DFT results

rhombohedral NaLi4Pa3Se8 (R-3m); DFT (r2SCAN); DOS at the Fermi level (SOC included): 0.50 per eV per atom
tetragonal KNaMoO2F4 (P4/nmm); r2SCAN shifted to the HSE06 gap; refractive index perpendicular to the c axis at 589 nm: 1.53; index of refraction for c-polarized light (589 nm): 2.01
orthorhombic ErCr6Ge6 (Amm2); DFT (r2SCAN); density of states at the Fermi level: 0.31 per eV per atom
orthorhombic SrPdAl2 (Cmcm); DFT (r2SCAN); n(Pd 4d) per atom summed over filled states: 9.4; occupied Pd 4d band center relative to the Fermi level: -3.88 eV; n(Al 3p) per atom summed over filled states: 2.5; occupied Al 3p band center relative to the Fermi level: -2.57 eV